Relaxed structures from a DFT study of interstitial Au at the 90° Shockley partial in Si (Fd-3m)

They can include metastable forms and reference structures, such as a clean host or a free molecule. Learned potentials proposed many of the starting structures, and made any amorphous part.

The defect in the dipole's cell (AuSi576, charge +1), relaxed in r2SCAN:
577
Lattice="18.8433 -18.9121 -0.0004 21.0148 18.9121 -0.0003 0 0 15.3992" pbc="T T T"
Si 16.482 -12.978 0.035
Si 23.091 -12.997 0.045
Si 18.693 -12.197 0.034
Si 25.263 -12.163 0.04
Si 11.938 -9.838 0.025
Si 7.474 -6.655 0.048
Si 9.703 -5.785 0.045
Si 30.773 3.404 0.038
Si 30.744 5.815 0.032
Si 32.973 6.679 0.037
Si 26.268 9.034 0.012
Si 21.79 9.844 0.001
Si 28.499 9.859 0.029
Si 15.171 12.174 0.021
Si 21.756 12.205 0.034
Si 17.351 12.992 0.025
Si 23.971 12.991 0.045
Si 21.018 -16.157 0.093
Si 16.598 -15.335 0.067
Si 9.69 -3.371 0.067
Si 31.81 -2.918 0.077
Si 5.067 -2.752 0.103
Si 38.032 -0.392 0.122
Si 35.817 0.428 0.131
Si 35.411 2.776 0.064
Si 8.652 2.897 0.129
Si 4.35 3.563 0.098
Si 17.26 15.341 0.065
Si 23.873 15.352 0.083
Si 19.436 16.154 0.074
Si 2.488 0.398 0.177
Si 4.743 -0.396 0.254
Si 31.515 -0.624 0.414
Si 9.089 0.619 0.533
Si 29.304 -0.574 1.371
Si 11.354 0.631 1.431
Si 15.73 -0.393 1.697
Si 19.869 -3.553 1.835
Si 26.402 -3.583 1.836
Si 13.14 -3.469 1.826
Si 22.104 -2.769 1.835
Si 28.638 -2.844 1.807
Si 15.437 -2.738 1.825
Si 22.401 -0.419 1.793
Si 17.991 0.396 1.766
Si 24.696 0.365 1.77
Si 18.287 2.744 1.825
Si 11.778 2.911 1.788
Si 20.527 3.545 1.843
Si 13.991 3.602 1.808
Si 14.055 5.941 1.846
Si 21.947 -9.853 1.922
Si 15.307 -9.823 1.924
Si 28.523 -9.794 1.872
Si 17.534 -9.052 1.916
Si 24.145 -9.048 1.913
Si 30.73 -6.757 1.867
Si 17.549 -6.691 1.877
Si 24.152 -6.705 1.879
Si 19.778 -5.913 1.873
Si 26.362 -5.927 1.86
Si 13.083 -5.848 1.879
Si 25.035 2.709 1.884
Si 27.367 3.412 1.876
Si 27.381 5.819 1.909
Si 20.638 5.904 1.875
Si 16.26 6.709 1.87
Si 22.874 6.688 1.889
Si 9.691 6.801 1.865
Si 16.282 9.053 1.904
Si 22.905 9.053 1.921
Si 11.9 9.832 1.87
Si 25.137 9.836 1.932
Si 18.48 9.852 1.916
Si 17.712 -16.143 2.008
Si 19.908 -15.353 2.01
Si 13.136 -12.979 1.963
Si 19.796 -12.998 1.968
Si 15.354 -12.189 1.955
Si 21.993 -12.205 1.963
Si 10.825 -9.014 1.953
Si 10.826 -6.613 1.957
Si 32.92 -5.975 1.954
Si 6.319 -5.889 1.979
Si 32.869 -3.643 2.009
Si 6.244 -3.517 2.016
Si 35.013 -2.767 1.992
Si 8.463 -2.65 2.028
Si 32.053 2.723 1.969
Si 5.446 2.765 2.035
Si 34.257 3.568 1.98
Si 7.574 3.659 2.042
Si 7.514 5.991 1.971
Si 29.627 6.645 1.951
Si 29.619 9.045 1.951
Si 18.444 12.206 1.952
Si 25.11 12.209 1.964
Si 20.642 12.999 1.963
Si 20.54 15.355 2.002
Si 22.737 16.147 2.015
Si 1.423 -0.404 2.099
Si 34.836 -0.4 2.066
Si 32.656 0.408 2.147
Si 39.033 0.408 2.082
Si 5.809 0.418 2.204
Si 8.087 -0.313 2.392
Au 27.428 -0.595 3.126
Si 12.368 -0.303 3.423
Si 14.659 0.409 3.598
Si 29.534 0.544 3.619
Si 12.018 -2.645 3.744
Si 19.06 -0.404 3.695
Si 21.312 0.403 3.711
Si 14.998 2.752 3.724
Si 10.777 3.759 3.738
Si 18.62 -9.867 3.849
Si 25.229 -9.826 3.845
Si 20.829 -9.095 3.844
Si 14.196 -9.018 3.847
Si 27.426 -9.044 3.799
Si 20.821 -6.753 3.808
Si 27.42 -6.72 3.789
Si 14.204 -6.646 3.809
Si 23.024 -5.998 3.805
Si 29.634 -6.006 3.783
Si 16.453 -5.893 3.8
Si 23.042 -3.677 3.779
Si 29.627 -3.687 3.753
Si 16.539 -3.533 3.757
Si 25.233 -2.96 3.775
Si 18.797 -2.754 3.761
Si 25.223 -0.658 3.837
Si 21.614 2.751 3.763
Si 28.688 2.766 3.784
Si 17.221 3.541 3.752
Si 23.883 3.533 3.772
Si 17.327 5.898 3.789
Si 23.985 5.898 3.807
Si 10.784 6.064 3.777
Si 13 6.748 3.774
Si 19.544 6.695 3.802
Si 26.243 6.66 3.812
Si 26.266 9.045 3.85
Si 13.001 9.07 3.791
Si 19.575 9.054 3.836
Si 15.198 9.842 3.834
Si 21.791 9.843 3.848
Si 21.018 -16.156 3.945
Si 16.575 -15.351 3.928
Si 16.464 -12.994 3.891
Si 23.091 -12.996 3.896
Si 18.675 -12.219 3.888
Si 25.263 -12.16 3.89
Si 11.965 -9.797 3.877
Si 7.476 -6.656 3.898
Si 9.705 -5.787 3.895
Si 9.692 -3.371 3.917
Si 31.752 -2.807 3.899
Si 35.381 2.766 3.934
Si 4.351 3.564 3.949
Si 30.915 3.558 3.894
Si 30.816 5.92 3.882
Si 33.028 6.74 3.889
Si 28.501 9.857 3.878
Si 15.166 12.178 3.875
Si 21.757 12.204 3.883
Si 17.342 13.003 3.881
Si 23.972 12.991 3.893
Si 17.248 15.356 3.924
Si 23.874 15.351 3.934
Si 19.426 16.16 3.935
Si 5.068 -2.752 3.953
Si 31.61 -0.439 4.032
Si 37.97 -0.393 4.022
Si 2.491 0.399 4.032
Si 8.653 2.896 3.979
Si 4.746 -0.396 4.105
Si 35.718 0.411 4.062
Si 9.092 0.618 4.383
Si 11.359 0.63 5.279
Si 28.403 -0.609 5.376
Si 15.731 -0.394 5.548
Si 17.99 0.395 5.618
Si 11.78 2.912 5.637
Si 28.521 -9.797 5.72
Si 30.729 -6.774 5.704
Si 17.541 -6.698 5.735
Si 24.125 -6.738 5.738
Si 26.331 -5.983 5.723
Si 19.768 -5.919 5.732
Si 13.082 -5.85 5.731
Si 26.348 -3.661 5.703
Si 19.852 -3.558 5.703
Si 13.14 -3.47 5.678
Si 28.552 -2.916 5.656
Si 22.078 -2.765 5.705
Si 15.437 -2.739 5.677
Si 22.271 -0.402 5.682
Si 24.483 0.421 5.727
Si 18.285 2.743 5.674
Si 24.992 2.736 5.682
Si 27.332 3.445 5.665
Si 20.524 3.544 5.69
Si 13.993 3.601 5.656
Si 27.366 5.841 5.719
Si 14.056 5.94 5.694
Si 20.637 5.904 5.723
Si 16.262 6.707 5.718
Si 22.873 6.69 5.734
Si 9.691 6.798 5.714
Si 11.901 9.819 5.712
Si 13.116 -12.995 5.826
Si 19.79 -13.005 5.82
Si 15.339 -12.202 5.815
Si 21.986 -12.216 5.817
Si 21.935 -9.868 5.775
Si 15.298 -9.833 5.78
Si 17.526 -9.06 5.772
Si 24.13 -9.072 5.77
Si 10.822 -9.016 5.806
Si 10.826 -6.615 5.81
Si 6.319 -5.89 5.828
Si 32.897 -5.941 5.784
Si 32.829 -3.595 5.828
Si 7.514 5.989 5.821
Si 29.621 6.64 5.799
Si 29.617 9.042 5.806
Si 16.282 9.051 5.752
Si 22.904 9.054 5.768
Si 25.136 9.837 5.777
Si 18.48 9.852 5.763
Si 18.442 12.207 5.8
Si 25.11 12.209 5.812
Si 20.642 12.997 5.812
Si 17.708 -16.147 5.862
Si 19.903 -15.358 5.863
Si 6.246 -3.518 5.866
Si 34.979 -2.752 5.851
Si 8.465 -2.65 5.878
Si 39.035 0.407 5.94
Si 32.003 2.714 5.868
Si 5.447 2.764 5.885
Si 34.224 3.546 5.859
Si 7.574 3.658 5.891
Si 20.538 15.353 5.853
Si 22.736 16.145 5.865
Si 1.425 -0.406 5.95
Si 34.586 -0.408 5.983
Si 5.812 0.417 6.054
Si 32.279 0.353 6.118
Si 8.091 -0.313 6.241
Si 12.371 -0.303 7.274
Si 27.754 0.376 7.386
Si 14.661 0.41 7.451
Si 27.412 -6.754 7.643
Si 29.624 -6.053 7.617
Si 29.616 -3.746 7.59
Si 23.145 -3.563 7.631
Si 16.523 -3.545 7.615
Si 18.777 -2.76 7.624
Si 25.359 -2.78 7.618
Si 12.019 -2.644 7.595
Si 19.016 -0.406 7.574
Si 25.546 -0.425 7.599
Si 21.247 0.407 7.609
Si 28.372 2.673 7.628
Si 14.999 2.753 7.575
Si 21.606 2.751 7.615
Si 17.222 3.54 7.602
Si 23.881 3.538 7.618
Si 10.78 3.76 7.587
Si 17.328 5.896 7.638
Si 10.786 6.065 7.626
Si 13.002 6.747 7.623
Si 13.001 9.069 7.639
Si 16.468 -12.991 7.744
Si 23.088 -13.003 7.747
Si 18.68 -12.209 7.74
Si 25.26 -12.171 7.743
Si 18.635 -9.851 7.702
Si 11.929 -9.848 7.73
Si 25.223 -9.841 7.698
Si 20.847 -9.065 7.696
Si 27.421 -9.069 7.654
Si 14.168 -9.05 7.7
Si 7.475 -6.656 7.749
Si 14.186 -6.67 7.662
Si 20.859 -6.709 7.661
Si 16.437 -5.908 7.655
Si 23.07 -5.915 7.657
Si 9.704 -5.786 7.746
Si 30.721 5.798 7.741
Si 23.981 5.901 7.655
Si 19.544 6.695 7.651
Si 26.241 6.659 7.654
Si 32.956 6.665 7.743
Si 26.264 9.044 7.694
Si 19.574 9.054 7.684
Si 21.791 9.842 7.696
Si 15.194 9.853 7.672
Si 28.498 9.859 7.73
Si 15.157 12.193 7.705
Si 21.757 12.203 7.731
Si 17.338 13.004 7.725
Si 23.972 12.989 7.742
Si 21.018 -16.16 7.795
Si 16.575 -15.35 7.781
Si 9.693 -3.371 7.767
Si 31.743 -2.866 7.778
Si 5.069 -2.754 7.802
Si 35.38 2.763 7.79
Si 8.655 2.897 7.828
Si 30.73 3.38 7.755
Si 4.349 3.559 7.8
Si 23.875 15.35 7.782
Si 17.237 15.356 7.769
Si 19.417 16.157 7.779
Si 37.937 -0.399 7.851
Si 2.493 0.396 7.881
Si 35.669 0.4 7.89
Si 4.748 -0.398 7.955
Si 31.254 -0.588 8.119
Si 9.097 0.619 8.231
Si 28.995 -0.621 9.078
Si 11.361 0.632 9.129
Si 15.717 -0.394 9.411
Si 26.404 -3.605 9.534
Si 13.135 -3.473 9.53
Si 28.612 -2.899 9.488
Si 15.43 -2.741 9.533
Si 22.327 -0.398 9.522
Si 17.969 0.398 9.492
Si 24.561 0.409 9.53
Si 18.284 2.745 9.528
Si 11.782 2.913 9.488
Si 20.525 3.548 9.545
Si 13.995 3.603 9.508
Si 14.056 5.943 9.546
Si 21.945 -9.854 9.624
Si 15.293 -9.841 9.628
Si 28.523 -9.806 9.574
Si 17.523 -9.06 9.621
Si 24.14 -9.051 9.617
Si 30.729 -6.781 9.553
Si 17.544 -6.698 9.584
Si 24.15 -6.709 9.582
Si 32.907 -5.971 9.641
Si 13.077 -5.854 9.582
Si 19.774 -5.912 9.582
Si 26.355 -5.942 9.561
Si 19.867 -3.553 9.55
Si 22.097 -2.75 9.553
Si 24.956 2.747 9.556
Si 27.257 3.499 9.556
Si 20.636 5.906 9.575
Si 27.337 5.872 9.592
Si 16.263 6.709 9.564
Si 22.872 6.691 9.586
Si 9.693 6.792 9.566
Si 16.281 9.055 9.593
Si 22.904 9.054 9.618
Si 11.902 9.814 9.563
Si 25.136 9.835 9.626
Si 18.48 9.851 9.612
Si 18.441 12.205 9.645
Si 17.711 -16.147 9.709
Si 19.906 -15.355 9.711
Si 13.1 -13.015 9.671
Si 19.795 -13 9.669
Si 15.326 -12.21 9.661
Si 21.991 -12.207 9.665
Si 10.815 -9.024 9.656
Si 10.822 -6.62 9.66
Si 6.319 -5.89 9.678
Si 32.843 -3.639 9.688
Si 6.246 -3.518 9.714
Si 34.98 -2.76 9.7
Si 8.465 -2.651 9.727
Si 31.968 2.664 9.702
Si 5.449 2.762 9.733
Si 34.192 3.527 9.697
Si 7.576 3.656 9.741
Si 7.515 5.986 9.672
Si 29.599 6.631 9.656
Si 29.611 9.035 9.656
Si 25.11 12.207 9.66
Si 20.641 12.994 9.66
Si 20.536 15.351 9.697
Si 22.734 16.142 9.712
Si 1.415 -0.409 9.79
Si 34.604 -0.414 9.838
Si 39.019 0.403 9.769
Si 5.82 0.417 9.9
Si 32.311 0.315 9.983
Si 8.095 -0.313 10.089
Si 12.362 -0.302 11.128
Si 28.028 0.321 11.112
Si 14.65 0.412 11.308
Si 29.642 -3.743 11.429
Si 12.013 -2.644 11.445
Si 19.049 -0.403 11.422
Si 25.737 -0.407 11.356
Si 28.405 2.657 11.448
Si 14.999 2.755 11.428
Si 10.779 3.757 11.439
Si 18.64 -9.845 11.549
Si 25.228 -9.831 11.544
Si 20.853 -9.055 11.543
Si 27.423 -9.056 11.499
Si 14.17 -9.048 11.548
Si 14.19 -6.668 11.511
Si 20.875 -6.698 11.507
Si 27.42 -6.737 11.485
Si 29.635 -6.048 11.469
Si 16.442 -5.904 11.503
Si 23.089 -5.897 11.501
Si 16.532 -3.541 11.463
Si 23.183 -3.542 11.471
Si 18.79 -2.755 11.47
Si 25.404 -2.749 11.451
Si 21.297 0.408 11.451
Si 21.604 2.756 11.474
Si 17.224 3.544 11.457
Si 23.866 3.548 11.487
Si 17.327 5.902 11.489
Si 23.974 5.909 11.515
Si 10.785 6.062 11.479
Si 13 6.749 11.475
Si 19.547 6.694 11.505
Si 26.227 6.679 11.522
Si 13 9.071 11.493
Si 19.576 9.052 11.534
Si 15.2 9.836 11.525
Si 21.793 9.837 11.55
Si 21.025 -16.157 11.64
Si 16.573 -15.348 11.623
Si 16.467 -12.989 11.588
Si 23.093 -12.997 11.594
Si 18.681 -12.204 11.586
Si 25.264 -12.164 11.59
Si 11.932 -9.847 11.578
Si 7.473 -6.657 11.599
Si 9.701 -5.787 11.595
Si 9.689 -3.372 11.618
Si 31.775 -2.889 11.635
Si 5.069 -2.755 11.65
Si 35.376 2.76 11.627
Si 30.74 3.385 11.595
Si 4.354 3.563 11.647
Si 30.728 5.8 11.587
Si 32.958 6.668 11.59
Si 26.257 9.056 11.554
Si 28.496 9.858 11.58
Si 15.167 12.169 11.558
Si 21.758 12.199 11.58
Si 17.342 12.998 11.575
Si 23.974 12.983 11.592
Si 23.876 15.345 11.629
Si 17.244 15.35 11.615
Si 19.423 16.155 11.627
Si 37.958 -0.398 11.699
Si 2.503 0.399 11.713
Si 35.699 0.401 11.732
Si 8.653 2.895 11.679
Si 4.753 -0.398 11.795
Si 31.336 -0.608 11.997
Si 9.089 0.618 12.084
Si 29.082 -0.607 12.953
Si 11.353 0.631 12.983
Si 28.642 -2.882 13.327
Si 15.725 -0.394 13.257
Si 22.419 -0.395 13.346
Si 17.984 0.398 13.333
Si 24.695 0.397 13.319
Si 11.779 2.912 13.339
Si 28.522 -9.798 13.422
Si 30.73 -6.771 13.411
Si 17.553 -6.692 13.43
Si 24.161 -6.7 13.427
Si 13.078 -5.852 13.429
Si 19.786 -5.904 13.427
Si 26.367 -5.929 13.406
Si 26.431 -3.591 13.372
Si 13.135 -3.472 13.377
Si 19.886 -3.546 13.393
Si 15.431 -2.739 13.377
Si 22.123 -2.742 13.391
Si 18.288 2.746 13.383
Si 24.989 2.743 13.399
Si 20.531 3.544 13.408
Si 27.288 3.484 13.386
Si 13.991 3.605 13.359
Si 14.054 5.945 13.397
Si 20.638 5.904 13.432
Si 27.351 5.862 13.435
Si 16.261 6.709 13.418
Si 9.691 6.798 13.415
Si 11.901 9.822 13.418
Si 17.723 -16.141 13.548
Si 13.11 -13.006 13.516
Si 19.801 -12.994 13.514
Si 15.336 -12.203 13.507
Si 21.997 -12.201 13.512
Si 15.3 -9.834 13.475
Si 21.952 -9.848 13.471
Si 17.53 -9.054 13.468
Si 10.817 -9.021 13.503
Si 24.146 -9.043 13.464
Si 10.823 -6.618 13.507
Si 32.92 -5.993 13.491
Si 6.317 -5.889 13.528
Si 32.871 -3.667 13.535
Si 31.99 2.674 13.542
Si 34.21 3.536 13.54
Si 7.514 5.988 13.521
Si 29.608 6.634 13.501
Si 22.875 6.685 13.451
Si 29.614 9.037 13.504
Si 16.282 9.053 13.45
Si 22.904 9.051 13.477
Si 18.482 9.849 13.462
Si 25.136 9.832 13.49
Si 18.446 12.202 13.494
Si 25.109 12.206 13.518
Si 20.645 12.993 13.508
Si 20.543 15.348 13.544
Si 19.915 -15.349 13.555
Si 6.243 -3.517 13.565
Si 35 -2.765 13.552
Si 8.461 -2.65 13.577
Si 1.446 -0.406 13.626
Si 39.07 0.413 13.596
Si 5.447 2.763 13.584
Si 7.574 3.657 13.591
Si 22.74 16.142 13.558
Si 34.669 -0.413 13.686
Si 32.397 0.334 13.82
Si 5.807 0.416 13.752
Si 8.085 -0.313 13.941
Si 12.364 -0.303 14.975
Si 28.113 0.334 14.987
Si 25.804 -0.416 15.209
Si 14.652 0.411 15.152
Si 27.424 -9.049 15.35
Si 27.42 -6.728 15.336
Si 29.633 -6.025 15.329
Si 16.444 -5.902 15.347
Si 23.094 -5.896 15.348
Si 29.643 -3.71 15.284
Si 16.533 -3.54 15.305
Si 23.191 -3.54 15.315
Si 18.791 -2.756 15.308
Si 25.417 -2.751 15.292
Si 12.016 -2.644 15.294
Si 19.071 -0.407 15.256
Si 21.335 0.395 15.269
Si 21.631 2.745 15.329
Si 28.445 2.669 15.29
Si 14.996 2.754 15.275
Si 17.219 3.544 15.305
Si 10.777 3.76 15.288
Si 17.325 5.901 15.34
Si 10.784 6.066 15.328
Si 12.999 6.752 15.327
Si 12.999 9.076 15.346
Si 18.646 -9.839 15.396
Si 25.229 -9.83 15.392
Si 20.859 -9.052 15.391
Si 14.175 -9.042 15.395
Si 14.192 -6.663 15.357
Si 20.879 -6.695 15.354
Si 23.911 3.514 15.352
Si 23.993 5.884 15.372
Si 26.252 6.643 15.384
Si 19.542 6.698 15.355
Si 19.574 9.056 15.387
Si 15.2 9.84 15.382
